First-principles data

an interstitial N2 molecule in amorphous In-Ga-Zn oxide (In:Ga:Zn = 1:1:4), at a site beside a void where it rests at charge 0 as an N2 molecule, with N bonded to no metal, and N bonded to Zn at 2.30 Å, Fermi level at the conduction band minimum, against N2 gas
functional: HISS
remark: a learned potential made the glass; not checked against measurements; without dispersion; one site in one model
formation energy (charge 0): 0.87 eV

the reaction Ru(CH2CHCH2)2(cod)* + O* → Ru(CH2CHCH2)(CH2CCH2)(cod)* + OH* on Ru(0001), cod: 1,5-cyclooctadiene
functional: rev-vdW-DF2
remark: this method puts whole depositions too far uphill; a bond is so stretched that an adsorbate may be little more than its pieces
reaction energy (each species adsorbed separately): -1.39 eV

amorphous InGaZnO4 of low density (4.75 g/cm³), O atom (bonded to 1 In and 2 Zn; 4.00 Å from the defect) at an O vacancy (charge 0; the missing O was bonded to 3 In; nearest metals In at 1.9 Å, In at 2.0 Å, In at 3.0 Å, Zn at 3.3 Å and In at 3.6 Å)
functional: r2SCAN meta-GGA
remark: such values missed their lab check; a learned potential made the glass; the sign means little, as η is near 1
quadrupole coupling C_Q of ¹⁷O: -3.92 MHz
field-gradient asymmetry η: 0.99

SiH(NMe2)3 adsorbed on hydroxylated wurtzite ZnO(10-10), with 3.0 terminal OH, 3.0 bridging OH and 3.0 H2O per nm², associative (non-dissociative) adsorption at 0.75 nm⁻²
functional: RPBE-D3//r2SCAN+rVV10
remark: not checked against measurements
adsorption energy (negative if bound): -0.79 eV

Ti-doped m-HfO2 (P21/c), 6.25 cat% Ti, fully relaxed, single Hf30Ti2O64 SQS
functional: HSE06 on r2SCAN+rVV10 geometries
remark: not checked against measurements
highest filled level relative to the polar Pca21 phase's (aligned at the anions): 0.05 eV
lowest empty level relative to the polar Pca21 phase's (aligned at the anions): -0.01 eV

dissociative electron ionisation of an isolated SeF4 molecule giving neutral SeF3, F⁺ and 2 outgoing electrons
functional: r2SCAN-D4//ωB97X-D3(BJ)
remark: not checked against measurements
thermochemical threshold energy at 0 K: 21.39 eV

gas-phase silylation Nb((CH3)3CN)(N(CH3)2)3 + SiH4 → Nb((CH3)3CN)(N(CH3)2)2(SiH3) + HN(CH3)2
functional: ωB97X-D3(BJ)
Nb-N distance (reacting bond in the first reactant): 2.00 Å
Nb-N Mayer bond order (reacting bond in the first reactant): 0.85
Hirshfeld charge on the Nb in the first reactant: 0.78 e
H-Si distance (reacting bond in the second reactant): 1.48 Å
H-Si Mayer bond order (reacting bond in the second reactant): 0.96

CN adsorbed on Ru/Si-terminated CsCl-type RuSi(110), slab cell with a surface area of 0.97 nm²
functional: rev-vdW-DF2
remark: the surface itself rearranges; lies above a mixture of thinner and denser layers in rev-vdW-DF2
work function (7.2 per nm²): 7.17 eV
mean Bader charge per adsorbate (7.2 per nm²): -0.74 e
work function (9.3 per nm²): 7.70 eV
mean Bader charge per adsorbate (9.3 per nm²): -0.77 e
work function (10.3 per nm²): 8.47 eV
mean Bader charge per adsorbate (10.3 per nm²): -0.72 e

wurtzite AlN with 12.5% Be and 12.5% Zr on the cation sublattice, fully relaxed, single Al36Be6Zr6N48 SQS
functional: r2SCAN+rVV10
mean Born effective charge of Al (perpendicular to c): 2.60 e
mean Born effective charge of Al (along c): 2.77 e
mean Born effective charge of Zr (perpendicular to c): 3.85 e
mean Born effective charge of Zr (along c): 4.34 e
mean Born effective charge of Be (perpendicular to c): 1.83 e
mean Born effective charge of Be (along c): 1.86 e

H-terminated Ge(001)-(2×1) except at the reaction site, reaction Si2H5* → SiH* + SiH4(g) (elimination from an adsorbed fragment; the group's SiH3 leaves with one of its own H atoms) at the two atoms of one dimer (Ge-Si2H5 and Ge-H), in-plane supercell area 2.56 nm²
functional: transition-state theory on RPBE//r2SCAN+rVV10
remark: not checked against measurements; the products lie above the transition state
log10 of the rate constant of crossing the barrier in s⁻¹ (from the start of the path, 300 °C): -1.6
log10 of the rate constant of crossing the barrier in s⁻¹ (from the start of the path, 400 °C): 0.6
log10 of the rate constant of crossing the barrier in s⁻¹ (from the start of the path, 500 °C): 2.3

freestanding (011)-oriented Hf0.5Zr0.5O2 thin film 8 cation layers thick, cut from the ferroelectric orthorhombic Pca2_1 phase, polar axis c, Hf and Zr in alternate planes, at -1.5% biaxial strain, bare, faces named by its polarization as cut
functional: HSE06 on r2SCAN+rVV10 geometries
remark: not checked against measurements
energy of the equally strained crystal that it was cut from relative to the bulk monoclinic (P21/c) phase without strain: 84.4 meV per cation

amorphous SiCN:H with a hydrogen content of 39 at.% (simulation cell Si36N22C28H54), reaction Si-N + H2 → Si-H + H-N of one molecule with one Si-N bond, at one 1.79 Å bond picked for a low transition state, with the attacked Si bonded to 1 N and 3 C, and the leaving N to 3 Si at angles of 106° and 115° to the bond, in the product
functional: r2SCAN+rVV10
remark: the glass is a bond-switching model
distance from the attacked Si to the leaving N: 3.07 Å
distance from the attacked Si to the molecule's attacking H: 1.48 Å
distance from the molecule's attacking H to the transferred H: 2.05 Å
distance from the leaving N to the transferred H: 1.02 Å